First-principles data

When B on Mg's site next to Ti on Mg's site in MgO in Fm-3m (charge -1, spin 1, about Cs symmetry, nucleus: Ti with 6 O at 2.08 to 2.28 Å and 1 B at 2.17 Å, part of the defect and with the most spin) is calculated with HSE06 (remark: transition-metal guests' couplings missed their lab check; much of the isotropic part may be the PAW potential's error; the orbital term is left out, and may be large), the A_iso(⁴⁷Ti) is 30.3 MHz.
We ran HSE06 on a Ti–Al defect pair (Ti_Hf–Al_Si) in HfSiO4 in I41/amd (charge +1, spin 1, about C1 symmetry, nucleus: Ti with 8 O at 1.94 to 2.35 Å, part of the defect, 4.49 Å from the atom with the most spin) (remark: transition-metal guests' couplings missed their lab check; much of the isotropic part may be the PAW potential's error; the orbital term is left out, and may be large) and found that its A_iso(⁴⁷Ti) is 1.92 MHz.
When a Ti–Mg defect pair (Ti_Zr–Mg_Zr) in monoclinic ZrO2 in P21/c (charge -1, spin 1/2, about C1 symmetry, nucleus: Ti with 7 O at 1.78 to 2.51 Å, part of the defect, 4.22 Å from the atom with the most spin) is calculated with DD-PBE0 on HSE06 geometries (remark: transition-metal guests' couplings missed their lab check; this charge is never the stable one), the A_iso(⁴⁷Ti) is -0.02 MHz and the A_dip(⁴⁷Ti) (A∥ = A_iso + 2A_dip) is -0.05 MHz.
We ran HSE06 on Os on Ti's site in rutile TiO2 in P42/mnm (charge -1, spin 1/2, about C2h symmetry, nucleus: Ti with 6 O at 1.93 to 2.03 Å, 3.58 Å from the atom with the most spin, mean of 4 alike) (remark: hardly checked against measurements for such a metal) and found that its A_iso(⁴⁷Ti) is 0.46 MHz and its A_dip(⁴⁷Ti) (A∥ = A_iso + 2A_dip) is 0.25 MHz.
When a Ti–C defect pair (Ti_Hf–C_O) in monoclinic HfO2 (charge -1, spin 1/2, on the O site with 4 Hf at a mean 2.20 Å, about C1 symmetry, nucleus: Ti with 6 O at 1.93 to 2.36 Å and 1 C at 1.98 Å, part of the defect, 1.98 Å from the atom with the most spin) is calculated with r2SCAN on HSE06 geometries (remark: transition-metal guests' couplings missed their lab check; this charge is never the stable one; much of the isotropic part may be the PAW potential's error; the orbital term is left out, and may be large; in a test radical the isotropic part was over 25% off the all-electron value), the A_iso(⁴⁷Ti) is 4.89 MHz.
When a Ti–Mg defect pair (Ti_Hf–Mg_Hf) in ordered Hf0.5Zr0.5O2 in Pc (polar orthorhombic phase, Hf and Zr in alternate (001) planes, charge -1, spin 1/2, about C1 symmetry, nucleus: Ti with 7 O at 1.78 to 2.57 Å, part of the defect, 3.8 Å from the atom with the most spin) is calculated with PBEsol on HSE06 geometries (remark: transition-metal guests' couplings missed their lab check; this charge is never the stable one), the A_iso(⁴⁷Ti) is 0.57 MHz and the A_dip(⁴⁷Ti) (A∥ = A_iso + 2A_dip) is -0.02 MHz.
When a H–Mg defect pair (H_i–Mg_Ti) in tetragonal SrTiO3 (charge 0, spin 1/2, about C1 symmetry, nucleus: Ti with 6 O at 1.85 to 2.08 Å, 2.02 Å from the atom with the most spin) is calculated with HSE06 (remark: this charge is never the stable one; some of the distortion may be the host's own), the A_iso(⁴⁷Ti) is 3.78 MHz, the A_dip(⁴⁷Ti) (A∥ = A_iso + 2A_dip) is -0.27 MHz, the ⁴⁷Ti quadrupolar coupling constant is 13.3 MHz, the ηQ is 0.56, the atomic spin population (Voronoi partitioning) is -0.032 electrons and the atomic s spin population ρs (PAW sphere) is -0.002 electrons.
We ran r2SCAN on HSE06 geometries on Ti on Si's site next to interstitial C in 4H-SiC in P63mc (4H polytype, charge -1, spin 1/2, on the quasi-cubic site of Si, about Cs symmetry, nucleus: Ti with 5 C at 1.91 to 2.09 Å, part of the defect, 1.91 Å from the atom with the most spin) (remark: transition-metal guests' couplings missed their lab check; much of the isotropic part may be the PAW potential's error; the orbital term is left out, and may be large; in a test radical the isotropic part was over 25% off the all-electron value) and found that its A_iso(⁴⁷Ti) is 3.57 MHz.